1. a-InGaO (In:Ga = 1:5), O atom (bonded to 1 In and 3 Ga at 1.83 to 2.62 Å), defect-free, melt-quenched sample 5: r2SCAN with semicore states (remark: such values missed their lab check; a learned potential made the glass) C_Q(¹⁷O) 4.06 MHz